We ran DFT-r2SCAN on PdSiS (Pca21) and found that its effective hole mass parallel to a is 0.29 m_e, its hole mass along the b-axis is 0.49 m_e and its hole effective mass along [001] is 0.67 m_e. When K(NH3)2I (C2/c) is calculated with r2SCAN+rVV10, the hole mass along the b-axis is 1.8 m_e, the hole effective mass at 14° from the normal to the ab plane is 8.8 m_e and the m* of holes at 14° from the a-axis is 13 m_e. When BaSr2SnS4 (Imma) is calculated with r2SCAN+rVV10, the effective hole mass parallel to a is 0.67 m_e, the hole mass along the b-axis is 1.1 m_e and the hole effective mass along [001] is 2.9 m_e. We ran DFT-r2SCAN on LaBS3O12 (C2/c) and found that its hole effective mass along [001] is 40 m_e. We ran DFT-r2SCAN on Rb2Ca(CO3)2 (R-3m) and found that its m_h (∥ ab) is 2.0 m_e and its hole effective mass along [001] is 34 m_e. We ran DFT-r2SCAN on Sc3O3N (P2_1/m) and found that its m* of holes at 5° from the c-axis is 0.66 m_e, its hole mass along the b-axis is 2.6 m_e and its effective hole mass along a direction tilted 5° from the normal to the b–c plane is 9.7 m_e. We ran r2SCAN+U on NaIn2UI6 (R3) and found that its m_h (∥ ab) is 12 m_e and its hole effective mass along [001] is 42 m_e. We ran r2SCAN+rVV10 on ordered InTe0.5Se0.5 (P-6m2) and found that its m_h (∥ ab) is 1.3 m_e and its hole effective mass along [001] is 0.090 m_e. When orthorhombic bismuth metasilicate (Cmc2_1) is calculated with DFT-r2SCAN, the effective hole mass parallel to a is 0.74 m_e, the hole mass along the b-axis is 2.8 m_e and the hole effective mass along [001] is 5.3 m_e. When Ba3U2SnS9 (P-3m1) is calculated with r2SCAN+rVV10, the m_h (∥ ab) is 6.3 m_e and the hole effective mass along [001] is 8.2 m_e. We ran r2SCAN+rVV10 on La3AuS6 (P-1) and found that its hole effective mass at 4° from the b axis is 0.43 m_e, its effective hole mass along a direction tilted 10° from the normal to the b–c plane is 6.0 m_e and its hole effective mass at 4° from the normal to the ab plane is 8.6 m_e. When C20H18CdN8O10 (P-1) is calculated with r2SCAN+rVV10, the hole effective mass at 2° from the b axis is 4.6 m_e, the effective hole mass along a direction tilted 6° from the normal to the b–c plane is 16 m_e and the hole effective mass at 11° from the normal to the ab plane is 48 m_e. When C12H12Cl4N2Pt (P-1) is calculated with r2SCAN+rVV10, the effective hole mass parallel to a is 7.6 m_e. When C11H7N (P21) is calculated with r2SCAN+rVV10, the effective hole mass along a direction tilted 2° from the normal to the b–c plane is 1.4 m_e and the m* of holes at 2° from the c-axis is 3.7 m_e. When silver tellurite (C2/m) is calculated with r2SCAN+rVV10, the hole effective mass perpendicular to the bc plane is 1.0 m_e, the hole mass along the b-axis is 3.7 m_e and the hole effective mass along [001] is 11 m_e. We ran r2SCAN+rVV10 on RbHoS2 (R-3m) and found that its m_h (∥ ab) is 0.61 m_e and its hole effective mass along [001] is 4.4 m_e. When Rb2RhF5 (P4/mmm) is calculated with DFT-r2SCAN, the m_h (∥ ab) is 17 m_e and the hole effective mass along [001] is 11 m_e. We ran DFT-r2SCAN on Li2AgTcCl8 (C2/m) and found that its hole mass along the b-axis is 0.21 m_e and its hole effective mass along [001] is 0.64 m_e. When Cs5AlH8 (I-4) is calculated with r2SCAN+rVV10, the m_h (∥ ab) is 12 m_e and the hole effective mass along [001] is 5.4 m_e. When CsTmMo2O8 (P-3m1) is calculated with DFT-r2SCAN, the m_h (∥ ab) is 4.1 m_e and the hole effective mass along [001] is 4.8 m_e. We ran r2SCAN+rVV10 on C22H28Br2N4O2PtS2 (P-1) and found that its hole effective mass along [001] is 2.7 m_e. We ran DFT-r2SCAN on LaRhO3 (Imma) and found that its hole effective mass along [001] is 1.3 m_e, its effective hole mass parallel to a is 1.9 m_e and its hole mass along the b-axis is 18 m_e. When GaSnAsO6 (P-31c) is calculated with DFT-r2SCAN, the m_h (∥ ab) is 12 m_e and the hole effective mass along [001] is 2.0 m_e. We ran r2SCAN+rVV10 on BaPb2(CO3)2F2 (R-3m) and found that its m_h (∥ ab) is 0.93 m_e.